Calculated properties

BaSr2Br5Cl [Pm], temperature: 300
functional: Boltzmann equation in PET-MAD, on a structure that the potential relaxed and DFT didn't
mean lattice thermal conductivity at 300 K by the Boltzmann equation in a learned potential: 0.57 W/(m K)
lattice thermal conductivity in its best direction at 300 K by the Boltzmann equation in a learned potential: 0.62 W/(m K)
lattice thermal conductivity in its worst direction at 300 K by the Boltzmann equation in a learned potential: 0.53 W/(m K)
ratio of the best direction's lattice thermal conductivity to the worst's at 300 K by the Boltzmann equation in a learned potential: 1.17
mean lattice thermal conductivity with one isotope of each element at 300 K by the Boltzmann equation in a learned potential: 0.58 W/(m K)
mean width of the phonons, as a share of their frequency, at 300 K by the Boltzmann equation in a learned potential: 6.3 %

Mn2F5 [P-1, #2], temperature: 300
functional: Boltzmann equation in PET-OMat, on a structure that the potential relaxed and DFT didn't
remark: without scattering by spins
mean lattice thermal conductivity at 300 K by the Boltzmann equation in a learned potential: 2.03 W/(m K)
lattice thermal conductivity in its best direction at 300 K by the Boltzmann equation in a learned potential: 3.21 W/(m K)
lattice thermal conductivity in its worst direction at 300 K by the Boltzmann equation in a learned potential: 1.10 W/(m K)
mean lattice thermal conductivity with one isotope of each element at 300 K by the Boltzmann equation in a learned potential: 2.03 W/(m K)
lattice thermal conductivity along a at 300 K by the Boltzmann equation in a learned potential: 2.63 W/(m K)
lattice thermal conductivity along b at 300 K by the Boltzmann equation in a learned potential: 2.30 W/(m K)